Task: estimate the r²SCAN+rVV10 result for the reaction Br* + H* → HBr(g) (recombinative desorption) at the two atoms of the upper terrace's last dimer (Si-Br and Ge-H) on otherwise clean Si(001)-2×1 with rebonded SB steps (4.73 nm² cell) (remark: a structure isn't fully relaxed; other bonds change too; the steps were kept buckled, though a level form with spins is lower in some methods).
Answer: zero-point energy correction to the reaction energy to the separated products -0.08 eV